First-principles data

- Heusler-type Mn3Si: GGA-PBEsol (remark: doubtful) average DOS within approximately ±0.4 eV of the Fermi level 0.857 states/eV per atom, near-EF spin polarization 69.65 %, maximum spin magnetic moment on a single atom 2.243 μ_B [experiment: ordered moment = 1.7 μB (DO3, for Mn, B site, neutron diffraction)]
- SrAg2Sn2 (I4/mmm): PBE+D3(BJ) average DOS within approximately ±0.4 eV of the Fermi level 0.332 states/eV per atom
- CuAl2-type Zr2Ni, Fe substitutional on Ni (FeNi), 1 in 8: GGA-PBE average DOS within approximately ±0.4 eV of the Fermi level 1.203 states/eV per atom
- TaWMo3P5 (P3m1), Se substitutional on P (SeP) (site 5 of 5), 20% Se: r2SCAN meta-GGA average DOS within approximately ±0.4 eV of the Fermi level 0.489 states/eV per atom
- MnTe (P-3m1): r2SCAN meta-GGA average DOS within approximately ±0.4 eV of the Fermi level 0.084 states/eV per atom, maximum spin magnetic moment on a single atom 4.168 μ_B [experiment: MnTe (NiAs type, P63/mmc): ordered moment = 5 μB (for Mn)]
- HfTiS2Se2 (P-3m1): PBE+D3(BJ) (remark: doubtful) average DOS within approximately ±0.4 eV of the Fermi level 0.247 states/eV per atom
- hcp Co, substitutional Pt atom (PtCo), 1 in 36: r2SCAN meta-GGA average DOS within approximately ±0.4 eV of the Fermi level 0.797 states/eV per atom, near-EF spin polarization -66.18 %, net spin magnetization integrated over the cell 60.01 μ_B, maximum spin magnetic moment on a single atom 1.860 μ_B
- NaPb3 (Pm-3m), In substituting for Pb, 16.7% In: GGA-PBEsol average DOS within approximately ±0.4 eV of the Fermi level 0.443 states/eV per atom
- delafossite PtCoO2, Cu substitutional on Co (CuCo), 14.3% Cu: GGA-PBEsol (remark: doubtful) average DOS within approximately ±0.4 eV of the Fermi level 0.373 states/eV per atom, net spin magnetization integrated over the cell 1.674 μ_B, maximum spin magnetic moment on a single atom 0.642 μ_B
- Au2In3Sn (R3m), neutral In monovacancy (VIn) (site 3 of 3), 24-atom cell: GGA-PBEsol (remark: doubtful) average DOS within approximately ±0.4 eV of the Fermi level 0.355 states/eV per atom
- Ti2CrN3 (P-3m1): r2SCAN meta-GGA average DOS within approximately ±0.4 eV of the Fermi level 0.384 states/eV per atom, near-EF spin polarization -3.69 %, maximum spin magnetic moment on a single atom 2.483 μ_B
- Ag2CuAl2 (Immm), neutral Cu antisite on the Al site (CuAl), 35-atom cell: r2SCAN meta-GGA average DOS within approximately ±0.4 eV of the Fermi level 0.288 states/eV per atom
- MgAg (R-3m), Zn substitutional on Mg (ZnMg), 25% Zn: r2SCAN meta-GGA average DOS within approximately ±0.4 eV of the Fermi level 0.297 states/eV per atom
- Nb2S3Se (P3m1), neutral Se monovacancy (VSe) (site 2 of 2), 36-atom cell: GFN1-xTB (tight binding) average DOS within approximately ±0.4 eV of the Fermi level 1.005 states/eV per atom
- ZrPtGe2 (Pmn21): r2SCAN meta-GGA average DOS within approximately ±0.4 eV of the Fermi level 0.378 states/eV per atom
- NbWS3Te (Pmm2): PBE+D3(BJ) average DOS within approximately ±0.4 eV of the Fermi level 0.454 states/eV per atom
- TaTi3Si4 (Pmmm), neutral interstitial O (O_i), 32-atom cell: GGA-PBE average DOS within approximately ±0.4 eV of the Fermi level 0.570 states/eV per atom
- NbWS4 (P-6m2), neutral W monovacancy (VW), 24-atom cell: r2SCAN meta-GGA average DOS within approximately ±0.4 eV of the Fermi level 0.653 states/eV per atom
- Ti2HfCN2 (P-3m1): r2SCAN meta-GGA average DOS within approximately ±0.4 eV of the Fermi level 0.314 states/eV per atom
- NbMoS4 (P-6m2), neutral Nb antisite on the Mo site (NbMo), 24-atom cell: PBE+D3(BJ) (remark: doubtful) average DOS within approximately ±0.4 eV of the Fermi level 0.487 states/eV per atom
- ZrTaC2 (P4/mmm), neutral Ta monovacancy (VTa), 32-atom cell: DFT-LDA average DOS within approximately ±0.4 eV of the Fermi level 0.245 states/eV per atom
- Ga2PSb (P3m1), Te substitutional on Sb (TeSb), 1 in 9: GGA-PBEsol (remark: doubtful) average DOS within approximately ±0.4 eV of the Fermi level 0.132 states/eV per atom
- Li3Mg3Ag2 (Amm2), Au substitutional on Mg (AuMg) (site 1 of 2), 8.33% Au: vdW-DF-C09 average DOS within approximately ±0.4 eV of the Fermi level 0.349 states/eV per atom
- NiAl3 (P-6m2), Cu substituting for Ni, 25% Cu: revPBE average DOS within approximately ±0.4 eV of the Fermi level 0.419 states/eV per atom